Computed values

1. In-Ga-O in the amorphous phase (In:Ga at. ratio 1:2), Ga atom (with a share of the trapped electrons; neighbours O at 1.90, 1.91 and 1.95 Å; nearest metal In at 2.69 Å; 1.46 Å from the defect) at an O vacancy holding one H (charge -1; as H on metal; the missing O was bonded to 1 In and 2 Ga; nearest metals Ga at 1.5 Å, In at 1.6 Å, Ga at 2.3 Å, Ga at 3.3 Å and In at 3.4 Å): HSE06 on r2SCAN geometries (remark: such values missed their lab check; a learned potential made the glass; metals trap two of the electrons, and in HSE06 such forms are almost never as stable as charge +1) ⁷¹Ga NMR quadrupolar coupling parameter C_Q -19.0 MHz, η (EFG) 0.78